Computed values

Ag₅InMg₇ (space group Imm2, no. 44) by r2SCAN meta-GGA → imaginary part of the interband dielectric function at 0.5 eV 175, imaginary part of the interband dielectric function at 0.75 eV 133, imaginary part of the interband dielectric function at 1 eV 77, imaginary part of the interband dielectric function at 1.25 eV 56, imaginary part of the interband dielectric function at 1.5 eV 31, imaginary part of the interband dielectric function at 2 eV 15
Na2Co(SO4)2·4H2O (space group P21/c) by r²SCAN+U → cobalt 3d occupation number per atom 7.2, occupied Co 3d band center relative to the valence band maximum -1.95 eV, hydrogen 1s occupation number per atom 0.4, occupied H 1s band center relative to the valence band maximum -7.49 eV, sulfur 3p occupation number per atom 1.2, occupied S 3p band center relative to the valence band maximum -6.34 eV